Computed values

When WIr2 in Cmcm is calculated with DFT (r2SCAN), the Fermi-level DOS projected onto W 5d orbitals (per eV per W atom) is 0.70 and the Fermi-level DOS projected onto Ir 5d orbitals (per eV per Ir atom) is 0.47.
We ran DFT (r2SCAN) on Sc5RhGa4 in P4/mmm (remark: metallic, and in good metals electrons carry most of the heat) and found that its bulk/shear modulus ratio is 2.50, its longitudinal wave velocity is 5.08 km/s, its transverse acoustic velocity is 2.59 km/s, its average elastic wave velocity v_m is 2.91 km/s, its Debye temperature θ_D is 329 K and its glass limit of κ_lat is 0.82 W/(m K).
When Ir2PdAl3 in P4/mmm is calculated with DFT (r2SCAN), the G-modulus is 107 GPa, the Young's modulus of elasticity is 276 GPa, the Poisson's ratio ν is 0.29, the ρ is 11.5 g/cm³, the bulk modulus of elasticity is 214 GPa and the universal anisotropic index is 0.53.
We ran DFT (r2SCAN) on AuLi2Tl in F-43m and found that its unscreened intraband plasma energy is 7.13 eV, its lowest plasmon energy is 2.97 eV, its width of the transparency window above the plasmon is 0.00 eV, its Q_LSP (−ε′/ε″) at 633 nm is 2.9, its α_s (opaque sample) is 23 % and its visible transmittance T_vis at a film thickness of 10 nm is 57 %.
We ran DFT (r2SCAN) on AgMg5Pd3 in P63/mcm and found that its Fermi-level DOS projected onto Pd 4d orbitals (per eV per Pd atom) is 0.13 and its Fermi-level DOS projected onto Ag 4d orbitals (per eV per Ag atom) is 0.036.
We ran r2SCAN+U shifted to the HSE06 gap on Sr3LaMn2W2O12 in P21 and found that its refractive index extrapolated to infinite wavelength is 2.24, its high-frequency dielectric constant is 5.00, its index of refraction at 589 nm is 2.40, its static electronic birefringence is 0.042, its birefringence value (Δn) at λ = 589 nm is 0.122 and its direct absorption edge (α = 1 μm⁻¹) is 2.03 eV.
When K3Ba2WO6 in P-1 is calculated with hybrid DFT (HSE06), the maximum absolute local magnetic moment on W (atomic-sphere integration) is 0.42 μ_B.
When Au6HfZr2 in C2/m is calculated with DFT (r2SCAN), the Zr quadrupolar coupling magnitude is 16.6 MHz and the frequency of the uppermost Zr NQR line is 4.98 MHz.
We ran DFT (r2SCAN) on I3O9Y in P21/c and found that its electric field gradient V_zz at Y is -5.17 ×10²¹ V/m² and its asymmetry parameter of the electric field gradient at Y is 0.99.
When RhSbSe in P213 is calculated with hybrid DFT (HSE06), the computed smallest direct gap is 1.53 eV, the computed band gap including spin-orbit coupling is 1.14 eV and the computed direct gap E_g,dir with spin-orbit coupling included is 1.50 eV.
We ran r2SCAN+U on TaMoO5 in C2/c and found that its total magnetic moment per atom is 0.14 Bohr magnetons per atom.
We ran hybrid DFT (HSE06) on NiAsO4·H2O in C2/c and found that its computed smallest direct gap is 2.69 eV.
We ran DFT (r2SCAN) on Al6HfW in P4/mmm and found that its enthalpy of formation is -0.30 eV per atom.
We ran hybrid DFT (HSE06) on Mg3N6PuZr2 in C2/m and found that its computed smallest direct gap is 1.81 eV.
When CLiMnO7S in P21 is calculated with r2SCAN+U, the hull distance is 63 meV/atom and the ρ is 2.54 g/cm³.
When AuGa4Pd3Y2 in P-4m2 is calculated with DFT (r2SCAN), the DOS at E_F with SOC is 0.55 per eV per atom.